First-principles data

BaTi on amorphous Al2O3 by r²SCAN (remark: a learned potential made the glass; this method failed a lab check: effective work function on HfO₂) → eWF 3.26 eV
aluminum(110) on top of Ba2BiSbO6(10-14), coincidence cell 2 by r²SCAN+rVV10 (remark: this method failed a lab check: work of separation) → work of separation 1.92 J/m²
P63/mmc Ru(0001) on C2/c Y2SiO5(11-1) by r²SCAN+rVV10 (remark: this method failed a lab check: work of separation) → work of separation 1.28 J/m²
silver(100) on top of magnesium phosphide (110) by r²SCAN+rVV10 → minimum distance across the interface d_min 2.45 Å, interface dipole Δ 0.342 eV
vertical indium oxybromide/copper tungsten sulfide heterostructure of monolayers by HSE06 with r²SCAN's spin-orbit shift → calculated band gap of the bottom layer 2.48 eV, calculated band gap of the top layer 3.65 eV
gold(111) on top of Ca2ZnN2(110), coincidence cell 2 by r²SCAN+rVV10 → minimum distance across the interface d_min 2.39 Å, interface dipole Δ 2.14 eV
vertical PbBi2Te4/PtTeS heterostructure of monolayers by r²SCAN+rVV10 → areal binding energy 15.9 meV Å⁻², interlayer distance 3.23 Å, interface dipole Δ -0.447 eV
Y7Rh3 in P63mc, partner: MgO(001) by a learned potential, on a structure that it relaxed and DFT didn't → work of adhesion W_ad with MgO(001) from a machine-learning potential (structure relaxed with that potential, not DFT) 0.61 J/m², wetting ratio with MgO(001) from a machine-learned potential (structure relaxed with that potential, not with DFT) 0.24, γ_int with MgO(001) (MLIP energy and relaxed geometry, no DFT relaxation) 1.81 J/m²